- bare cubic TaN(100), distorted, H2 adsorbed, 1.54 nm² cell: r2SCAN+rVV10 (remark: a structure isn't fully relaxed; the ideal slab's distortion is peculiar to this cell) adsorption-induced change in cell dipole moment, positive with the positive end outward 0.14 e Å, ΔΦ_ads -0.12 eV, ZPE correction to E_ads 0.12 eV, harmonic entropy change of adsorption, ΔS_ads(250 °C, 1 bar) -103 J/(mol K)
- the gas-phase ion-pair formation e⁻ + AcOEt → OEt⁻ + CH3CO⁺ + e⁻, parent molecule: ethyl acetate: r2SCAN-D4//ωB97X-D3(BJ) (remark: not checked against measurements) 0 K thermochemical threshold energy 9.54 eV
- reaction Ru(CH2CHCHCH2)(PhEt)* → Ru(PhEt)* + CH2CHCHCH2* on Ru(0001) precovered with 7.5 NH per nm², 1.59 nm² cell, PhEt: ethylbenzene: harmonic transition-state theory on r2SCAN+rVV10//rev-vdW-DF2 (remark: the same calculation in rev-vdW-DF2 missed its lab check on clean surfaces' barriers; a lower path may have been missed; only an estimate, as no saddle converged; may be too fast, as any rise to the separated fragments isn't counted) log10(k1/s⁻¹), forward step, T = 200 °C -2.2, log10(k1/s⁻¹), forward step, T = 300 °C 1.0, log10(k1/s⁻¹), forward step, T = 400 °C 3.3, log10 of the unblocked reaction probability per gas-surface encounter at 300 °C (no blocking by the layer) -4.3
- dissociation of adsorbed CH2OH into adsorbed CHOH and H on Mo(111): harmonic transition-state theory on rev-vdW-DF2 (remark: this method missed its lab check on barriers) log10(k1/s⁻¹), forward step, T = 200 °C 7.5, log10(k1/s⁻¹), forward step, T = 300 °C 8.5, log10(k1/s⁻¹), forward step, T = 400 °C 9.2, log10(k_rev/s⁻¹) at 300 °C, per site at unit coverages 7.0
- zinc-blende AlSb, N dopant on a Sb site: r2SCAN+rVV10 with HSE06 band edges zero-phonon line for hole capture in charge state -1 1.33 eV
- aminated (001) surface of monoclinic HfO2, bearing bridging NH2 and OH at 3.8 and 3.8 nm⁻², respectively, after adsorbing 5.7 HF per nm², surface unit cell of 1.05 nm²: r2SCAN+rVV10 (remark: a rebuilt layer, which a real surface needn't reach; the starting surface has a lower form) number of broken back bonds per cell 8
- P-doped amorphous SiO2 (PSG) with eight Si atoms for every P atom (simulation cell Si32P4O74), one H2O molecule, most favorable site in one cell, center to nearest glass atom 2.53 Å before insertion, shortest contact after insertion 1.72 Å for H–O: r2SCAN+rVV10 (remark: not checked against measurements; the glass is a bond-switching model) solution energy E_sol (gas-phase reference, negative = bound) -0.68 eV, zero-point energy correction to the solution energy 0.10 eV
- amorphous Al2O3 between W(110) electrodes, O atom (bonded to 1 Al at 1.83 Å and 2 W at 2.02 to 2.08 Å; 1.5 Å into the amorphous Al2O3 from the electrode's outer plane) in a stack: r2SCAN ΔSCF (remark: atoms' shifts narrowly missed their lab check; one small model of the interface; the stack has a lower, rebuilt form; the oxide's binding energies are probably too high) Fermi-level-referenced O 1s binding energy (calibrated with one measured line) 530.62 eV